Calculations on Cu substituting for Ni (site 3 of 3) in Pt4PdNi3Ge8 (space group Cm) (1 in 6) with r²SCAN+rVV10 yield a near-Fermi-level density of states (DOS, window half-width ≈ 0.4 eV) of 0.296 states/eV per atom.
With r²SCAN+D4, we obtain for a freestanding sheet of monoclinic ordered GaSe₀.₅S₀.₅ (space group P2/m) (1L) an electron affinity of 3.62 eV.
Calculations on the (110) surface of SrAg2GeS4 (space group Pmn21) (10.6 Å film) with r²SCAN+rVV10 yield an electron affinity of 3.21 eV.
Calculations on tetragonal TaTiRh₂Cu₈ (space group P4̄m2) with BEEF-vdW yield a near-Fermi-level density of states (DOS, window half-width ≈ 0.4 eV) of 0.533 states/eV per atom.